Calculations on Ir replacing Sr in orthorhombic Bi2O9SrTa2 in Cmc2_1, no. 36 with HSE06 yield a nearest-neighbour Ir–O distance, charge state +3 of 1.90 Å, an Ir displacement from the ideal lattice site, charge state +3 of 1.06 Å, a nearest-neighbour Ir–O distance, charge state +2 of 1.93 Å, an Ir displacement from the ideal lattice site, charge state +2 of 0.82 Å, a nearest-neighbour Ir–O distance, charge state +1 of 1.93 Å and an Ir displacement from the ideal lattice site, charge state +1 of 1.11 Å.
With r²SCAN, we obtain for an O atom (bonded to 2 In and 1 Zn at 1.98 to 2.14 Å) in amorphous multicomponent oxide with In, Ga and Zn cations in a mole ratio of 2:1:2 (undefected host, quenched structure no. 6) (remark: such values missed their lab check; a learned potential made the glass) a ¹⁷O QCC (C_Q) of 4.82 MHz and an asymmetry parameter η of the electric field gradient tensor of 0.69.